{"formula": "ZnHgS2", "sg": "P3m1", "case": "same cell size and shape as ZnHgSe2", "xc": "r2SCAN+SOC", "calculated direct band gap [eV]": 0.388}
{"formula": "wurtzite beryllium sulfide", "case": "under 1.5 GPa pressure", "xc": "HSEsol", "remark": "without LO-TO splitting", "ω_max(Γ) [1/cm]": 636}
{"formula": "CaPdSn", "sg": "P4/nmm", "xc": "HISS", "calculated bandgap [eV]": 0.00}
{"formula": "Co4FeNi3", "sg": "Im-3m", "xc": "PBEsol", "formation enthalpy [eV per atom]": 0.12}